NiAs-type magnesium telluride, (0001) face
functional: r²SCAN+rVV10
remark: perhaps lowered by a distortion
surface energy: 0.2 J/m^2

orthorhombic Zn₂OsMn₄MoC in Pmmm, no. 47, (100) face
functional: r²SCAN
surface energy: 2.0 J/m^2

tetragonal ZnCdNa₂Br₄ in I-42m, no. 121, (102) face
functional: r²SCAN
surface energy: 0.1 J/m^2

orthorhombic Mn₅SiO₁₂ in Cmmm, no. 65, (110) face
functional: r²SCAN+U
remark: may be polar
surface energy: 1.5 J/m^2

Ge2SiO6 in P42/mnm, (110) surface
functional: r²SCAN
surface energy: 1.2 J/m^2

MgFe2Ir4Al in I41/amd, (102) surface
functional: r²SCAN
surface energy: 2.4 J/m^2

rhombohedral NbRuLi₂O₆ in R-3, no. 148, (0001) face
functional: r²SCAN
surface energy: 0.3 J/m^2

rhombohedral sulfur in R-3, no. 148, (40-41) face
functional: r²SCAN+D4
surface energy: 0.2 J/m^2

tetragonal Ga₂Ge₂Te in I4₁/amd, no. 141, (105) face
functional: r²SCAN
surface energy: 0.8 J/m^2

Ta3W in P4/mmm, (111) surface
functional: r²SCAN
surface energy: 2.9 J/m^2

cubic NiCo₇ in Fm-3m, no. 225, (110) face
functional: r²SCAN
surface energy: 2.7 J/m^2

Bi2Sn3Se3 in Pm-3m, (211) surface
functional: r²SCAN+rVV10
remark: perhaps lowered by a distortion
surface energy: 0.3 J/m^2